Calculated properties

Crystal  Space group  System  Functional  Remark  Fermi contact term of the ¹¹⁹Sn hyperfine interaction [MHz]  A_dip(¹¹⁹Sn) (A∥ = A_iso + 2A_dip) [MHz]
rutile stannic oxide  P4_2/mnm  Cd_Sn, charge +1, spin 3/2, about C1 symmetry, nucleus: Sn with 6 O at 1.99 to 2.12 Å, 2.12 Å from the atom with the most spin  HSE06  the isotropic part lacks core polarization  46.6  1.53